Calculated properties

Formula, Case, Functional, Te–F Wiberg bond index, min. WBI(Te=O), Maximum Te–O(oxo) Wiberg bond index (WBI), WBI of the Te–O(hydroxide) bond
aqueous [TeO2F2(OH)2]²⁻, "octahedral, singlet", ωB97M-V/SMD//B3LYP-D4 with no outer waters, 0.37, 0.91, 0.92, 0.53